{"compound": "Ti4BN2", "space_group": "Cmcm", "system": "neutral N vacancy, 42-atom cell, from the pure elements", "method": "r2SCAN+D3(BJ)", "remark": "doubtful: it includes the strain energy of another functional's geometry", "formation enthalpy [eV]": 4.63}
{"compound": "YGaGe", "space_group": "P3m1", "system": "neutral Ge vacancy, 24-atom cell, from the pure elements", "method": "LAK", "remark": "doubtful: it includes the strain energy of another functional's geometry", "formation enthalpy [eV]": 0.03}
{"compound": "MgRh2NiC", "space_group": "#123", "system": "neutral Rh vacancy defect, 30-atom cell, from the pure elements", "method": "PBEsol", "formation enthalpy [eV]": 1.60}
{"compound": "Ga2Al4P3As3", "space_group": "#25", "system": "neutral Al vacancy defect (site 2 of 4), 24-atom cell, from the pure elements", "method": "HSE06", "remark": "doubtful: it includes the strain energy of another functional's geometry", "formation enthalpy [eV]": 5.33}
{"compound": "WPt2Ge3", "space_group": "#26", "system": "neutral Pt antisite on the Ge site (next to 2 Pt and 4 W), 24-atom cell, from the pure elements", "method": "PBEsol", "formation enthalpy [eV]": 1.51}
{"compound": "Ca6Sn2O", "space_group": "#164", "system": "neutral He interstitial, 27-atom cell, from the pure elements", "method": "r2SCAN", "formation enthalpy [eV]": 1.67}
{"compound": "TiMo7", "space_group": "#123", "system": "neutral Mo vacancy defect (site 4 of 4), 32-atom cell, Ti-rich", "method": "LDA", "remark": "doubtful: it includes the strain energy of another functional's geometry", "formation enthalpy [eV]": 3.76}
{"compound": "In3AlP4", "space_group": "#166", "system": "neutral H interstitial, 32-atom cell, from the pure elements", "method": "r2SCAN+SOC", "remark": "doubtful: it includes the strain energy of another functional's geometry", "formation enthalpy [eV]": 0.12}
{"compound": "Ti4MnSe8", "space_group": "#119", "system": "neutral Se vacancy defect (3-fold site), 26-atom cell, from the pure elements", "method": "HSE06", "remark": "doubtful: it includes the strain energy of another functional's geometry", "formation enthalpy [eV]": 1.83}
{"compound": "Ca2Cr3O8", "space_group": "#12", "system": "neutral O vacancy defect (site 2 of 3), 26-atom cell, from the pure elements", "method": "HSE06", "remark": "doubtful: it includes the strain energy of another functional's geometry", "formation enthalpy [eV]": 2.61}
{"compound": "HfMoSb", "space_group": "#139", "system": "neutral Mo antisite on the Hf site, 30-atom cell, from the pure elements", "method": "rSCAN", "remark": "doubtful: it includes the strain energy of another functional's geometry", "formation enthalpy [eV]": 2.16}
{"compound": "BaCu2Si", "space_group": "R-3m", "system": "neutral Si-on-Cu antisite, 32-atom cell, from the pure elements", "method": "r2SCAN+SOC", "remark": "doubtful: it includes the strain energy of another functional's geometry", "formation enthalpy [eV]": 0.20}
{"compound": "Ge3C2", "space_group": "#119", "system": "neutral C vacancy defect (site 1 of 2), 50-atom cell, Ge-rich", "method": "r2SCAN", "formation enthalpy [eV]": 3.17}
{"compound": "LaRu2SiAs", "space_group": "#107", "system": "neutral Si vacancy defect, 25-atom cell, from the pure elements", "method": "HSE06", "remark": "doubtful: it includes the strain energy of another functional's geometry", "formation enthalpy [eV]": 4.85}
{"compound": "ceria (CeO2)", "system": "neutral N interstitial, 24-atom cell, O-rich", "method": "PBEsol", "formation enthalpy [eV]": 4.72}
{"compound": "Na4BrI3", "space_group": "#221", "system": "neutral Na antisite on the Br site, 32-atom cell, from the pure elements", "method": "MACE-MPA-0 (machine-learned potential)", "formation enthalpy [eV]": 4.00}
{"compound": "Ni2AgAl3", "space_group": "#123", "system": "neutral Al vacancy defect (8-fold site), 24-atom cell, from the pure elements", "method": "LDA", "remark": "doubtful: it includes the strain energy of another functional's geometry", "formation enthalpy [eV]": 2.86}
{"compound": "Hg2Zn5Te7", "space_group": "#119", "system": "neutral Te self-interstitial, 28-atom cell, from the pure elements", "method": "PBEsol", "formation enthalpy [eV]": 1.31}
{"compound": "La3Ag5Zn6", "space_group": "#12", "system": "neutral Zn vacancy defect (8-fold site), 28-atom cell, from the pure elements", "method": "HSE06", "remark": "doubtful: it includes the strain energy of another functional's geometry", "formation enthalpy [eV]": 1.21}
{"compound": "La2Pd3AuSb4", "space_group": "P-4m2", "system": "neutral Au-on-La antisite, 30-atom cell, from the pure elements", "method": "HSE06", "remark": "doubtful: it includes the strain energy of another functional's geometry", "formation enthalpy [eV]": 4.70}
{"compound": "Pt3S4Te2", "space_group": "#12", "system": "neutral Te vacancy defect, 27-atom cell, from the pure elements", "method": "r2SCAN+D3(BJ)", "formation enthalpy [eV]": 2.02}
{"compound": "MgZn7O8", "space_group": "#5", "system": "neutral Zn vacancy defect (site 4 of 4), 32-atom cell, from the pure elements", "method": "rev-vdW-DF2", "remark": "doubtful: it includes the strain energy of another functional's geometry", "formation enthalpy [eV]": 5.76}
{"compound": "double perovskite Ba2CdWO6", "system": "neutral O vacancy defect, 30-atom cell, from the pure elements", "method": "r2SCAN", "formation enthalpy [eV]": 4.64}
{"compound": "Ca3Mg4", "space_group": "P63/m", "system": "neutral Ca vacancy, 28-atom cell, Mg-rich", "method": "AM05", "remark": "doubtful: it includes the strain energy of another functional's geometry", "formation enthalpy [eV]": 0.97}